{"compound": "Ti2CSi", "space_group": "Imm2", "method": "HSE03", "calculated band gap [eV]": 0.00}
{"compound": "La2Ga2O2Se3S", "space_group": "Pmc21", "method": "DFT-PBEsol", "V/N [Å³/atom]": 19.3}
{"compound": "Tl2Ga3P3S3", "space_group": "Pm", "system": "keeping the Tl2In3P3S3 lattice", "method": "DD-RSH-CAM", "calculated band gap [eV]": 1.08}
{"compound": "BaZnSi3", "space_group": "I-4m2", "method": "DFT-PBEsol", "V/N [Å³/atom]": 19.9}
{"compound": "fcc Ir", "space_group": "Fm-3m", "method": "DFT-r2SCAN", "a-axis lattice constant [angstrom]": 3.852, "ρ_calc [g/cc]": 22.33, "mean NN distance [angstrom]": 2.724, "shortest interatomic distance involving Ir [angstrom]": 2.724, "observed": "a = 3.839 Å (293 K), density 22420 kg/m³ (at STP)"}
{"compound": "BeHgS2", "space_group": "Pmn21", "method": "PBEsol on HSE06 bands with spin–orbit coupling", "remark": "doubtful", "p-type carrier mobility at room temperature (orientational average) [cm² V⁻¹ s⁻¹]": 18.32}
{"compound": "PtSSe", "space_group": "C2/m", "system": "+2.4% biaxial strain in the (100) plane", "method": "optPBE-vdW", "lowest zone-centre optic mode frequency (negative when imaginary) [cm^-1]": 91.62}
{"compound": "ordered Mg0.6Hg0.4Te", "space_group": "R3m", "method": "r²SCAN+SOC", "hole effective mass mh* harmonically averaged over directions [mₑ]": 0.137}
{"compound": "GaIn3Sb3As", "space_group": "Pmm2", "method": "DFT-r2SCAN", "lowest zone-centre optic mode frequency (negative when imaginary) [cm^-1]": 38.62}
{"compound": "barium fluorotitanate", "space_group": "R-3m", "method": "DFT-PBEsol", "calculated band gap [eV]": 4.54}
{"compound": "MgCd2ZnTe4", "space_group": "Pmm2", "method": "DFT-r2SCAN", "remark": "without LO-TO splitting", "highest phonon wavenumber at q = 0 (without LO–TO splitting) [cm^-1]": 251}
{"compound": "BeHg3Te3S", "space_group": "R3m", "method": "DFT-PBEsol", "formation energy [eV per atom]": -0.20}
{"compound": "L12 Fe3Ga", "space_group": "Pm-3m", "system": "[001]–[110] shear strain: +3%", "method": "DFT-PBEsol", "calculated band gap [eV]": 0.00}
{"compound": "NbCoGa2", "space_group": "P4/mmm", "method": "DFT-PBEsol", "K0 [GPa]": 177}
{"compound": "TiPd3Au2", "space_group": "Cmmm", "method": "DFT-HSE06", "V/N [Å³/atom]": 15.7}
{"compound": "WRh2Cu", "space_group": "I4/mmm", "method": "MACE-MPA-0 (machine-learned potential)", "remark": "without LO-TO splitting", "highest phonon wavenumber at q = 0 (without LO–TO splitting) [cm^-1]": 214}
{"compound": "BaSrLaHfO6", "space_group": "Cm", "method": "HSEsol", "remark": "doubtful: a missing or small moment may come from starting with too little spin, or none", "near-Fermi-level density of states (DOS, window half-width ≈ 0.4 eV) [states/eV per atom]": 0.678}
{"compound": "NbMnRuIr", "space_group": "F-43m", "method": "DFT-PBEsol", "Debye temperature (elastic) [K]": 376.2}
{"compound": "Cd5HgTe6", "space_group": "P31m", "method": "SevenNet-l3i5 (machine-learned potential)", "formation energy [eV per atom]": -0.42}
{"compound": "Au2GaAlSe4", "space_group": "I-42m", "method": "PBE0+SOC", "V/N [Å³/atom]": 24.3}
{"compound": "Ni2AuCu3", "space_group": "P4/mmm", "method": "SCAN", "remark": "doubtful: it includes the strain energy of another functional's geometry", "formation energy [eV per atom]": 0.07}
{"compound": "cesium dibromoiodate(I)", "space_group": "P63/mmc", "method": "SevenNet-l3i5 (machine-learned potential)", "formation energy [eV per atom]": -1.11}
{"compound": "Cs2YLuS4", "space_group": "P-3m1", "system": "keeping the Cs2LaLuS4 lattice", "method": "DFT-PBEsol", "remark": "without LO-TO splitting", "highest phonon wavenumber at q = 0 (without LO–TO splitting) [cm^-1]": 277}
{"compound": "NiCu", "space_group": "Pm-3m", "method": "DFT-HSE06", "calculated band gap [eV]": 0.00}